Within r2SCAN, V_O + 1H defect complex in low-density a-InGaZnO4, ρ = 4.75 g cm⁻³ (H attached to In (1.79 Å) and a second In (2.16 Å), 2.80 Å from the closest O, charge state q = 0) (remark: a learned potential made the glass) is found to have a Bader charge of H of -0.44 e.